Calculated properties

gas-phase reaction [IrCl(cod)]2 → 2 IrCl(cod), cod: 1,5-cyclooctadiene by ωB97M(2)//PBE0-D3(BJ) (remark: not checked against measurements) => enthalpy of dissociation at 298 K 290.0 kJ mol⁻¹